* zinc-blende GaSb (F-43m), Mg on Ga's site, charge -1: r²SCAN Mg–Sb distance to the 4 nearest Sb neighbors 2.74 Å, Mg–Sb bond-stretching force constant (4 nearest Sb neighbours) 4.6 eV/Å²